- amorphous In-Ga-Zn oxide (In:Ga:Zn = 2:1:3), O atom (bonded to 2 Ga and 2 Zn; 3.79 Å from the defect) at interstitial H (charge +1; as a hydroxyl; nearest metals Ga at 2.2 Å, Zn at 2.4 Å, Zn at 2.6 Å, Ga at 2.9 Å and In at 2.9 Å): LAK on r2SCAN geometries (remark: such values missed their lab check; a learned potential made the glass) ¹⁷O quadrupolar coupling constant C_Q -1.63 MHz
- amorphous mixed oxide of indium, gallium and zinc in the atomic proportions 4:1:1, O atom (bonded to 2 In and 2 Zn; 2.94 Å from the defect) at an O vacancy (charge +2; the missing O was bonded to 3 In and 2 Zn; nearest metals In at 2.3 Å, Zn at 2.5 Å, In at 2.5 Å, Zn at 2.5 Å and In at 2.6 Å): HSE06 on r2SCAN geometries (remark: such values missed their lab check; a learned potential made the glass; includes a lasting rearrangement of the glass) ¹⁷O quadrupolar coupling constant C_Q -1.87 MHz